An O atom (bonded to 2 In, 1 Ga and 1 Zn; 3.48 Å from the defect) at interstitial H (charge +1; as a hydroxyl; nearest metals Zn at 2.3 Å, Ga at 2.5 Å, In at 2.7 Å, Zn at 2.8 Å and Ga at 3.0 Å) in a-InGaZnO (In:Ga:Zn = 1:2:1) was studied in HSE06 on r²SCAN geometries (remark: such values missed their lab check; a learned potential made the glass; includes a lasting rearrangement of the glass), where its NQCC C_Q for ¹⁷O equals 1.36 MHz.
Within ωB97M-V//ωB97X-D3(BJ), the gas-phase dissociation 2-C5F8 → CF3CFCCCF3 + F (parent molecule: octafluoro-2-pentyne) (remark: not checked against measurements) is found to have a BDE at 0 K of 4.42 eV.
Within r²SCAN, substitutional boron on the carbon site next to substitutional boron on the carbon site in 4H-silicon carbide (lowest formation energy configuration for each q) (remark: not checked against measurements) is found to have a lowest principal elastic dipole moment at charge 0 (positive sign: defect expands the lattice) of -4.6 eV, a median of the three elastic dipole tensor eigenvalues for the defect with charge 0 (positive when the crystal tends to expand) of 20.9 eV and a P1 in the 0 charge state (elastic dipole principal values ordered P1 ≥ P2 ≥ P3, positive for dilatation of the crystal) of 21.7 eV.
Substitutional platinum on the hafnium site in HZO (HfZrO4) (space group Pc) (overall spin moment 1 μB when the defect charge is +1, 0 μB when it is 0) was studied in HSE06 (remark: the host also self-traps holes; such energies were too low in their lab check), where its vertical emission energy for radiative capture of a hole by the defect in charge state 0 equals 0.11 eV and its vertical absorption energy for exciting a valence band electron to the defect at charge +1 equals 2.06 eV.
Within r²SCAN + harmonic transition-state theory, migration of the fluorine interstitial in ditantalum nitride (Ta2N) (space group P-31m) ((001) in-plane, fastest direction overall, F2 gas at 1 bar, extrapolated from infinite dilution assuming no compound forms) (remark: not checked against measurements; reaching this path from the most stable site may cost more; beyond the dilute limit, so only a formal value) is found to have a log₁₀[Φ/(atoms m⁻¹ s⁻¹)] at 100 °C of 10.2 and a log₁₀[Φ/(atoms m⁻¹ s⁻¹)] at 400 °C of 13.5.
Within optB88-vdW//rev-vdW-DF2, cyclo-CH(SiH3)CHCHCHCH adsorbed on the Ni/Si-terminated NiSi(111) surface (remark: the same calculation in rev-vdW-DF2 missed its lab check on binding energies) is found to have an adsorption Gibbs free energy ΔG_ads(T, p) at T = 200 °C and p = 10 Pa, harmonic approximation of -0.26 eV, an adsorption Gibbs free energy ΔG_ads(T, p) at T = 300 °C and p = 10 Pa, harmonic approximation of 0.04 eV and an adsorption Gibbs free energy ΔG_ads(T, p) at T = 400 °C and p = 10 Pa, harmonic approximation of 0.35 eV.
one added water molecule (whole or as two hydroxyls) in amorphous In-Zn oxide (In:Zn = 1:3) (mean over sites beside voids, Fermi level at the conduction band minimum, against water vapour) was studied in r²SCAN (remark: a learned potential made the glass; not checked against measurements, and a related check on crystals missed; without dispersion; the sites that gave a value needn't be typical), where its formation energy (charge 0, as a whole molecule) equals -0.54 eV.
Within LAK on r²SCAN geometries, an O atom (bonded to 3 In and 1 Zn; 3.84 Å from the defect) at interstitial H (charge +1; as a hydroxyl; nearest metals Zn at 2.5 Å, In at 2.5 Å, In at 2.7 Å, In at 2.7 Å and In at 2.8 Å) in amorphous In-Zn mixed oxide with a molar In-to-Zn ratio of 1:2 (remark: such values missed their lab check; a learned potential made the glass) is found to have a NQCC C_Q for ¹⁷O of 1.48 MHz.
Within rev-vdW-DF2, SiOC(CH3)(CHC(CH3)(O))* on Si-terminated PtSi(011) (b < a < c setting) is found to have a d_O–Si of the adsorbed species of 1.65 angstrom.
Within rev-vdW-DF2, the band of the antisymmetric N-H stretch of NH2 bonded to Si (3 modes per cell) at the reacting site before the step N-H* + SiMe3(NMe2) → N-SiMe3* + HNMe2 on Si(100)-(2×1) surface made up of H–Si–Si–NH2 dimers with all NH2 groups on one side of the row (slab model with a cell area of 1.2 nm²) (remark: not checked against measurements) is found to have an infrared band strength per cell for out-of-plane polarisation of 2.3 km/mol.
a free pair of neutral cesium and hafnium atoms (lowest state found, referenced to the free atoms) was studied in scalar-relativistic r²SCAN (remark: not checked against measurements), where its interatomic potential at 0.4 Å equals 8451.1 eV, its interatomic potential at 0.45 Å equals 5826.5 eV, its interatomic potential at 0.5 Å equals 4153.1 eV, its interatomic potential at 0.6 Å equals 2268.0 eV, its interatomic potential at 0.7 Å equals 1296.3 eV and its interatomic potential at 0.8 Å equals 769.4 eV.
the aqueous cleavage of the Si-Si bond of Si(SiH3)F2-SiH3 (a cluster model of silicon) by water (3 further explicit waters, in pure water, associative path) was studied in r²SCAN-D4/SMD//B3LYP-D4 (remark: this method missed its lab check; in ωB97M-V/SMD it lies below a neighboring minimum, so is no barrier from that side), where its ΔG‡ of TS3 (step with 3 H transfers) with respect to the separated reactants at 25 °C equals 48.1 kJ mol⁻¹.
nitrogen incorporated in place of oxygen in an amorphous In-Zn-O network (In-to-Zn ratio of 1 to 1) (in place of an O atom that was bonded to four In atoms at 2.10, 2.14, 2.17 and 2.18 Å) was studied in DD-PBE0 (remark: a learned potential made the glass; not checked against measurements, and a related check on crystals missed; a single hole may be bound too weakly; one site in one model), where its correlation energy U including structural relaxation equals -0.99 eV.
Substitutional germanium on the nitrogen site in β-silicon nitride (lowest formation energy configuration for each q) was studied in DD-r²SCAN (remark: not checked against measurements), where its lowest principal value of the defect elastic dipole, q = +3, Fermi energy at the valence-band maximum (expansion positive) equals -11.5 eV, its middle of the three eigenvalues of the elastic dipole P, charge state q = +3, Fermi level pinned at the VBM, P > 0 for expansion equals 9.2 eV and its highest elastic dipole principal value for the defect with charge +3, Fermi level at the top of the valence band (expansion positive) equals 19.0 eV.
The reaction SnH3* → SnH* + H2(g) (elimination from an adsorbed fragment; the group's H leaves with one of its own H atoms) at the two atoms of one dimer (Ge-SnH3 and Ge-H) on otherwise H-terminated Ge(001)-(2×1) (2.56 nm² simulation cell) was studied in r²SCAN+rVV10 (remark: the surface rearranged as it relaxed), where its TS distance between the two H atoms that become bonded equals 1.27 angstrom, its TS bond length of the shorter of the two Sn–H bonds that are cleaved equals 1.85 angstrom, its transition-state interatomic distance of the Sn–H bond broken in the reaction, larger of two values equals 1.98 angstrom and its lower limit of the transition-state imaginary frequency equals 993 1/cm.
Within r²SCAN+rVV10, h-BN-like Al0.75Sc0.25N with 8.33% Ga substitution on the cation sublattice, layers constrained to be planar (+2% biaxial strain relative to the wurtzite phase's (0001) plane, one Al32Sc12Ga4N48 SQS cell) is found to have a mean qB(Al) of 2.52 e, a mean qB(Ga) of 1.71 e, a mean qB(Sc) of 1.87 e and a mean qB(N) of -2.29 e.
An O atom (bonded to 3 Ga; 2.65 Å from the defect) at an O vacancy holding two H (charge 0; as two H on metals; the missing O was bonded to 1 Ga and 2 Zn; nearest metals Ga at 1.8 Å, Zn at 2.0 Å, Zn at 2.8 Å, In at 2.9 Å and Ga at 3.7 Å) in reduced-density amorphous InGaZnO4 (ρ = 4.75 g cm⁻³) was studied in r²SCAN (remark: not checked against measurements; a learned potential made the glass; with the core hole its sign may differ), where its initial-state O 1s binding energy relative to the average for oxygen in the defect-free film equals -0.24 eV and its O 1s binding energy shift without final-state effects, relative to the same atom in the absence of the defect equals -0.58 eV.
One H2O molecule in CH2-bridged OSG (SiCOH) with CH2 at 25% of the bridging sites (modeled as Si32C16O48H32) (transition state at the bottleneck of one cell, in a ring of 8 Si, 2 C and 6 O atoms, centered 1.51 Å from the nearest atom of the unperturbed glass, shortest contact H–O 1.78 Å) was studied in r²SCAN+rVV10 (remark: the glass is a bond-switching model), where its highest harmonic vibrational wavenumber of the guest in the rigid glass equals 3830 1/cm, its 2nd highest harmonic normal-mode frequency of the gas species with the glass network fixed equals 3670 1/cm, its 3rd highest harmonic frequency of the guest (host atoms fixed) equals 1620 1/cm, its 4th highest harmonic frequency of the guest (host atoms fixed) equals 560 1/cm, its 5th highest harmonic frequency of the guest (host atoms fixed) equals 360 1/cm and its 6th highest harmonic frequency of the guest (host atoms fixed) equals 260 1/cm.
Al substituting for S in free-standing monolayer 2H-WS2 was studied in r²SCAN+rVV10 (remark: a lower bound, as the guest's own compounds aren't counted; not checked against measurements), where its neutral defect formation energy (W-rich, Al from fcc Al) equals 2.97 eV and its neutral defect formation energy (S-rich, Al from fcc Al) equals 4.24 eV.
Within HSE06 ΔSCF, a Hf atom (bonded to 8 O at 2.05 to 2.63 Å; 2.4 Å into the amorphous HfO2 from the interface) in a stack of bilayer of a-HfO2 on top of a-In2O3 (remark: atoms' shifts narrowly missed their lab check; one small model of the interface; the frozen core made Hf's shifts 21% too large in test molecules) is found to have a Hf 4f binding energy shift relative to the average inside the amorphous HfO2 of -0.46 eV.
Within r²SCAN-D4//ωB97X-D3(BJ), the gas-phase dissociative ionization e⁻ + PMe2(SMe) → PMe(SMe)⁺ + CH3 + 2 e⁻ (remark: not checked against measurements) is found to have a 0 K thermochemical threshold energy of 9.76 eV.
Within PBEsol on rescaled r²SCAN geometries, the hydrogen interstitial in ruthenium aluminide (RuAl) (space group Pm-3m) (ground-state configuration, H adjacent to 2 Ru and 2 Al, H2 gas as the H reservoir) (remark: not checked against measurements) is found to have a dissolution energy neglecting zero-point vibrations of 0.22 eV and a dissolution energy with r2SCAN zero-point correction of 0.33 eV.
Within HSE06-D3(BJ)//r²SCAN+rVV10, a full inhibitor layer of phenol (bound by phenol + OH* → C6H5O* + H2O) on a-SiO2 with an OH site density of 4.1 sites/nm² (surface cell area 1.45 nm², 4.1 molecules nm⁻²) (remark: r2SCAN+rVV10 missed its lab check on layers' densities and losses; one patch of a glass that a learned potential made; the slab has a lower form; this layer may not form) is found to have a layer-averaged reaction energy per molecule of -0.17 eV and a reaction energy of putting back the most weakly held molecule of 0.23 eV.
Within r²SCAN, Zn-Ti co-doped wurtzite AlN with 12.5% Zn and 12.5% Ti on the cation sites (zero stress, single Al36Zn6Ti6N48 SQS, homogeneous polarization switching via the nonpolar h-BN-like phase) (remark: not checked against measurements) is found to have a polarization switching barrier of 168.2 meV per formula unit, a total energy change on polarization reversal with the dopant configuration frozen of -4.2 meV per formula unit and a spontaneous polarization Ps (half the switched charge along c) of 129.1 μC cm⁻².